| Formula | Space group | Functional | Result |
|---|---|---|---|
| orthorhombic Zn2AuIr | No. 65 | r2SCAN meta-GGA | imaginary dielectric function ε_2 (interband only) at 3 eV 13; imaginary dielectric function ε_2 (interband only) at 5 eV 8.6 |
| LaAg5 | P6/mmm | r2SCAN meta-GGA | imaginary dielectric function ε_2 (interband only) at 3 eV 5.2; imaginary dielectric function ε_2 (interband only) at 5 eV 5.2 |
| cubic ordered Hf0.5Zr0.5Fe | No. 225 | r2SCAN meta-GGA | imaginary dielectric function ε_2 (interband only) at 0.5 eV 33; imaginary dielectric function ε_2 (interband only) at 0.75 eV 39; imaginary dielectric function ε_2 (interband only) at 1 eV 39; imaginary dielectric function ε_2 (interband only) at 1.25 eV 33; imaginary dielectric function ε_2 (interband only) at 1.5 eV 27; imaginary dielectric function ε_2 (interband only) at 2 eV 22 |
| orthorhombic Rh6Y5La | No. 71 | r2SCAN meta-GGA | imaginary dielectric function ε_2 (interband only) at 3 eV 11; imaginary dielectric function ε_2 (interband only) at 5 eV 8.3 |
| Sr2Rh5Bi4 | Fmmm | r2SCAN meta-GGA | imaginary dielectric function ε_2 (interband only) at 3 eV 9.1; imaginary dielectric function ε_2 (interband only) at 5 eV 7.5 |
| monoclinic AlNiY4 | No. 11 | r2SCAN meta-GGA | imaginary dielectric function ε_2 (interband only) at 3 eV 11; imaginary dielectric function ε_2 (interband only) at 5 eV 5.6 |
| tetragonal InNi4La2Sb3 | No. 115 | r2SCAN meta-GGA | imaginary dielectric function ε_2 (interband only) at 3 eV 10; imaginary dielectric function ε_2 (interband only) at 5 eV 9.1 |
| VGeSb | P4/nmm | r2SCAN meta-GGA | imaginary dielectric function ε_2 (interband only) at 0.5 eV 23; imaginary dielectric function ε_2 (interband only) at 0.75 eV 15; imaginary dielectric function ε_2 (interband only) at 1 eV 14; imaginary dielectric function ε_2 (interband only) at 1.25 eV 15; imaginary dielectric function ε_2 (interband only) at 1.5 eV 17; imaginary dielectric function ε_2 (interband only) at 2 eV 25 |
| tetragonal GaIr5Ti4 | No. 123 | r2SCAN meta-GGA | imaginary dielectric function ε_2 (interband only) at 3 eV 23; imaginary dielectric function ε_2 (interband only) at 5 eV 14 |
| TaCuZnGa | Pmmm | r2SCAN meta-GGA | imaginary dielectric function ε_2 (interband only) at 0.5 eV 21; imaginary dielectric function ε_2 (interband only) at 0.75 eV 21; imaginary dielectric function ε_2 (interband only) at 1 eV 20; imaginary dielectric function ε_2 (interband only) at 1.25 eV 16; imaginary dielectric function ε_2 (interband only) at 1.5 eV 14; imaginary dielectric function ε_2 (interband only) at 2 eV 12 |
| hexagonal RuSc6P2 | No. 189 | r2SCAN meta-GGA | imaginary dielectric function ε_2 (interband only) at 0.5 eV 50; imaginary dielectric function ε_2 (interband only) at 0.75 eV 43; imaginary dielectric function ε_2 (interband only) at 1 eV 26; imaginary dielectric function ε_2 (interband only) at 1.25 eV 26; imaginary dielectric function ε_2 (interband only) at 1.5 eV 25; imaginary dielectric function ε_2 (interband only) at 2 eV 11 |
| orthorhombic Hg·NH3 | No. 39 | r2SCAN+rVV10 | imaginary dielectric function ε_2 (interband only) at 3 eV 7.7; imaginary dielectric function ε_2 (interband only) at 5 eV 4.7 |
| orthorhombic Ir2Mg4LaCa | No. 38 | r2SCAN meta-GGA | imaginary dielectric function ε_2 (interband only) at 3 eV 12; imaginary dielectric function ε_2 (interband only) at 5 eV 4.1 |
| tetragonal SnZr2Mg | No. 123 | r2SCAN meta-GGA | imaginary dielectric function ε_2 (interband only) at 3 eV 12; imaginary dielectric function ε_2 (interband only) at 5 eV 12 |
| Ta4NbIn | C2/m | r2SCAN meta-GGA | imaginary dielectric function ε_2 (interband only) at 0.5 eV 79; imaginary dielectric function ε_2 (interband only) at 0.75 eV 56; imaginary dielectric function ε_2 (interband only) at 1 eV 46; imaginary dielectric function ε_2 (interband only) at 1.25 eV 38; imaginary dielectric function ε_2 (interband only) at 1.5 eV 34; imaginary dielectric function ε_2 (interband only) at 2 eV 25 |
| rhombohedral Cu9Y2Ca | No. 166 | r2SCAN meta-GGA | imaginary dielectric function ε_2 (interband only) at 0.5 eV 122; imaginary dielectric function ε_2 (interband only) at 0.75 eV 73; imaginary dielectric function ε_2 (interband only) at 1 eV 43; imaginary dielectric function ε_2 (interband only) at 1.25 eV 29; imaginary dielectric function ε_2 (interband only) at 1.5 eV 20; imaginary dielectric function ε_2 (interband only) at 2 eV 13 |